formula, space group, theory, computed band gap [eV]
ClF3, "C2/m, monoclinic", HSE06, 4.32